Calculated properties

At the DFT (r2SCAN) level, Sc$_{6}$RhTe$_{2}$ (P$\bar{6}$2m) shows a Sc 3d electron count per atom (filled states) of 1.9, a centroid of the occupied Sc 3d PDOS (E$_{F}$ = 0) of -1.58 eV, a Rh 4d electron count per atom (filled states) of 8.4, a centroid of the occupied Rh 4d PDOS (E$_{F}$ = 0) of -3.01 eV, a Te 5s electron count per atom (filled states) of 1.7 and a centroid of the occupied Te 5s PDOS (E$_{F}$ = 0) of -12.79 eV.
According to DFT (r2SCAN), ordered LiTa$_{0.5}$Nb$_{0.5}$O$_{3}$ (R3) has a Ta 5d electron count per atom (filled states) of 2.3, an occupied Ta 5d band center relative to the valence band maximum of -3.33 eV, a Nb 4d electron count per atom (filled states) of 2.5, an occupied Nb 4d band center relative to the valence band maximum of -3.40 eV, an O 2p electron count per atom (filled states) of 5.0 and an occupied O 2p band center relative to the valence band maximum of -1.92 eV.
According to r2SCAN+rVV10, C$_{8}$H$_{21}$Cl$_{2}$NOPdS$_{2}$ (P$\bar{1}$) has a N 2p electron count per atom (filled states) of 3.7, an occupied N 2p band center relative to the valence band maximum of -5.59 eV, a H 1s electron count per atom (filled states) of 0.6, an occupied H 1s band center relative to the valence band maximum of -5.06 eV, a Pd 4d electron count per atom (filled states) of 8.9 and an occupied Pd 4d band center relative to the valence band maximum of -1.61 eV.
According to r2SCAN+U, NaFe$_{2}$(HPO$_{4}$)(PO$_{4}$) (P$\bar{1}$) has a Fe 3d electron count per atom (filled states) of 6.2, an occupied Fe 3d band center relative to the valence band maximum of -3.35 eV, a H 1s electron count per atom (filled states) of 0.4, an occupied H 1s band center relative to the valence band maximum of -9.45 eV, a P 3p electron count per atom (filled states) of 1.1 and an occupied P 3p band center relative to the valence band maximum of -6.84 eV.
According to DFT (r2SCAN), SrNi$_{4}$C (P6/mmm) has a Ni 3d electron count per atom (filled states) of 8.8, a centroid of the occupied Ni 3d PDOS (E$_{F}$ = 0) of -1.98 eV, a C 2p electron count per atom (filled states) of 3.6 and a centroid of the occupied C 2p PDOS (E$_{F}$ = 0) of -5.39 eV.
According to r2SCAN+U, Ba$_{3}$La$_{7}$Cr$_{7}$Ti$_{3}$O$_{30}$ (P1) has a Ba 5p electron count per atom (filled states) of 5.9, an occupied Ba 5p band center relative to the valence band maximum of -11.05 eV, a La 5d electron count per atom (filled states) of 1.1, an occupied La 5d band center relative to the valence band maximum of -3.47 eV, a La 4f electron count per atom (filled states) of 0.2 and an occupied La 4f band center relative to the valence band maximum of -2.50 eV.
According to r2SCAN+rVV10, K3SeF (Pm-3m) has a K 3p electron count per atom (filled states) of 6.0, an occupied K 3p band center relative to the valence band maximum of -13.53 eV, a Se 4p electron count per atom (filled states) of 5.3, an occupied Se 4p band center relative to the valence band maximum of -0.45 eV, a F 2p electron count per atom (filled states) of 5.8 and an occupied F 2p band center relative to the valence band maximum of -4.43 eV.
According to DFT (r2SCAN), BaIn(AsO$_{4}$)$_{2}$ (C2/m) has an As 4s electron count per atom (filled states) of 0.5, a centroid of the occupied As 4s PDOS (E$_{F}$ = 0) of -7.77 eV, an As 4p electron count per atom (filled states) of 1.2, a centroid of the occupied As 4p PDOS (E$_{F}$ = 0) of -4.09 eV, an O 2p electron count per atom (filled states) of 4.9 and a centroid of the occupied O 2p PDOS (E$_{F}$ = 0) of -1.93 eV.
At the DFT (r2SCAN) level, Sc2(SeO4)3 (P21/c) shows a Sc 3d electron count per atom (filled states) of 1.1, an occupied Sc 3d band center relative to the valence band maximum of -3.02 eV, a Se 4p electron count per atom (filled states) of 1.3, an occupied Se 4p band center relative to the valence band maximum of -5.33 eV, an O 2p electron count per atom (filled states) of 4.9 and an occupied O 2p band center relative to the valence band maximum of -2.06 eV.
According to r2SCAN+rVV10, C$_{4}$H$_{14}$MnN$_{8}$O$_{6}$ (P$\bar{1}$) has a N 2p electron count per atom (filled states) of 3.3, an occupied N 2p band center relative to the valence band maximum of -5.41 eV, a H 1s electron count per atom (filled states) of 0.4 and an occupied H 1s band center relative to the valence band maximum of -8.62 eV.
At the DFT (r2SCAN) level, K$_{2}$ZnPt$_{2}$O$_{6}$ (C2/m) shows an O 2p electron count per atom (filled states) of 5.0 and an occupied O 2p band center relative to the valence band maximum of -3.23 eV.
According to DFT (r2SCAN), MnRh6Al5 (Cmmm) has a Mn 3d electron count per atom (filled states) of 5.5, a centroid of the occupied Mn 3d PDOS (E$_{F}$ = 0) of -3.03 eV, a Rh 4d electron count per atom (filled states) of 8.5, a centroid of the occupied Rh 4d PDOS (E$_{F}$ = 0) of -3.25 eV, an Al 3p electron count per atom (filled states) of 2.1 and a centroid of the occupied Al 3p PDOS (E$_{F}$ = 0) of -4.47 eV.